First-principles data

* baddeleyite-type HfO2, lanthanum-hydrogen pair (La_Hf–H_i), charge -1, spin 1/2, about C1 symmetry, nucleus: Hf with 7 O at 2.03 to 2.26 Å and 1 H at 2.37 Å, with the most spin: r2SCAN on HSE06 geometries (remark: hardly checked against measurements for such a metal; this charge is never the stable one; the orbital term is left out, and may be large; the isotropic part lacks core polarization) ¹⁷⁷Hf isotropic hyperfine parameter a_iso -20.2 MHz, axial hyperfine constant b of hafnium-177 with A∥ = a + 2b 5.51 MHz